DFT results

PBEsol gives a Hg dopant on an Al site (site 6 of 6) in trigonal CoCu₃Al₆ (P3m1, #156) (1 in 18) (remark: doubtful) an energy of substitution of 0.82 eV.
r2SCAN gives trigonal Ru₂Rh (P-3m1, #164) an electronic DOS in a window of about ±0.2 eV centered on the Fermi energy of 0.967 states/eV per atom.
r2SCAN gives tetragonal Cu₂AsO₄ (I4₁/amd, #141) a lattice constant a of 5.622 Å and a lattice parameter c of 10.06 Å.
LAK gives monoclinic Y₄NiPd₂PtAs₄ (Pm, #6) an electronic DOS in a window of about ±0.4 eV centered on the Fermi energy of 0.320 states/eV per atom.